* Rb₂AgInCl₆ double perovskite (Fm-3m, cubic), -1.5% biaxial strain parallel to (001): r²SCAN density 3.638 g/cm3, mean nearest-neighbour (NN) spacing 2.747 Å, shortest Rb–neighbor distance in the first coordination shell 3.626 Å, first-shell Rb bond distance (max.) 3.675 Å, out-of-plane strain ε_⊥ for the (001) orientation 1.231 %
* Ta₃W₂C₅ (R-3m, rhombohedral): LDA (remark: doubtful: it includes the strain energy of another functional's geometry) ΔH_f -0.38 eV per atom